HSE06 hybrid DFT predicts that VZnP2O7 (P-1, triclinic) has a largest magnitude of the magnetisation integrated over one V-centred atomic sphere of 2.21 Bohr magnetons.